| formula | system | theory | remark | nuclear quadrupole coupling constant C_Q of ¹⁷O [MHz] | EFG tensor asymmetry |
|---|---|---|---|---|---|
| InGaZnO₄ (amorphous, quench rate = 3 K/ps) | O atom (bonded to 2 In and 1 Ga at 1.81 to 2.13 Å), non-defective cell, melt-quench realization 7 | DFT (r2SCAN) | such values missed their lab check; a learned potential made the glass | 4.73 | 0.48 |